First-principles data

| Compound | Symmetry | Functional | Result |
|---|---|---|---|
| C15 Zn₂Hf | No. 227 | DFT-r2SCAN | density of states at the Fermi level 0.45 per eV per atom |
| SmTiO3Cl | C2/m | DFT-r2SCAN | electron effective mass mn* (density of states) 8.9 mₑ; effective density of states at the conduction band edge at 300 K 6.7e+20 per cm³; energy separation between the two lowest conduction bands 0.20 eV; effective mass of a hole (m*h) 4.1 mₑ; valence band DOS mass 13 mₑ; effective density of states in the valence band at 300 K 1.2e+21 per cm³ |
| PuPtGe | Imm2 | DFT-r2SCAN | magnetic moment per atom 0.0 μ_B/atom |
| IrMoP | No. 62 | DFT-r2SCAN | lightness (L*) 79; colour parameter a* -2; b* value 4; metric chroma C*ab 5 |
| AlCr₈Nb₃ | No. 160 | DFT-r2SCAN | unscreened Drude plasma energy 3.32 eV; lowest principal unscreened plasma frequency 2.97 eV; lowest plasmon energy ħω_pl 11.73 eV; solar-weighted absorptance of an optically thick sample 37 %; luminous transmittance of a 10 nm thick film 10 %; width of the hyperbolic region 0.00 eV |
| LaMo2SbO9 | C2/c | DFT-r2SCAN | average electron effective mass 4.00 mₑ |
| N₂H₇I | No. 60 | r2SCAN+rVV10 | average Bader charge of N -1.18 e; average Bader charge of H 0.44 e; average Bader charge of I -0.74 e |
| Al₉Fe₃La₂ | No. 15 | DFT-r2SCAN | plasma frequency 2.00 eV; root-mean-square Fermi velocity 2.33 ×10⁵ m/s; ρλ 31.9 ×10⁻¹⁶ Ω m²; lowest plasma frequency ωp 1.62 eV; largest principal value of ωp 2.25 eV; resistivity × MFP along the best axis 27.2 ×10⁻¹⁶ Ω m² |
| FeTiGe | No. 62 | DFT-r2SCAN | stiffness coefficient c11 229 GPa; stiffness coefficient c12 133 GPa; stiffness coefficient c13 72.4 GPa; stiffness coefficient c22 179 GPa; stiffness coefficient c23 96.8 GPa; stiffness coefficient c33 273 GPa |
| Al₂CuNi | No. 123 | DFT-r2SCAN | distance between the nearest nickel and aluminum atoms 2.48 Å; distance between the nearest copper and aluminum atoms 2.56 Å |
| SnRuCa | No. 129 | DFT-r2SCAN | average Bader charge of Ca 1.37 e; average Bader charge of Ru -0.88 e; average Bader charge of Sn -0.49 e |
| BiSnY₄N | No. 63 | r2SCAN+rVV10 | density of states at the Fermi level 0.41 per eV per atom |
| MoCa₂BaO₆ | No. 148 | r2SCAN shifted to the HSE06 gap | n⊥c (λ = 589 nm) 2.07; refractive index nc at 589 nm 2.02 |
| TlRbTe₅ | No. 8 | r2SCAN+rVV10 shifted to the HSE06 gap | n∞ 4.17; high-frequency dielectric constant 17.4; refractive index at 589 nm 4.57; double refraction at long wavelengths 1.487; optical anisotropy Δn (589 nm) 2.923; threshold energy for direct absorption of 1 per micrometer 0.90 eV |
| Fe₄SmP₁₂ | No. 204 | DFT-r2SCAN | n(Sm 5d) per atom summed over filled states 2.3; barycentre of the filled part of the Sm 5d band referenced to the Fermi energy -4.28 eV; n(Fe 3d) per atom summed over filled states 7.1; barycentre of the filled part of the Fe 3d band referenced to the Fermi energy -1.39 eV; n(P 3p) per atom summed over filled states 3.4; barycentre of the filled part of the P 3p band referenced to the Fermi energy -3.93 eV |
| In₂Rh₆N | No. 225 | DFT-r2SCAN | zz component of the Rh electric-field-gradient tensor in its principal axis system 3.33 ×10²¹ V/m²; ηQ(Rh) 0.00; zz component of the In electric-field-gradient tensor in its principal axis system 0.00 ×10²¹ V/m²; zz component of the N electric-field-gradient tensor in its principal axis system 0.00 ×10²¹ V/m² |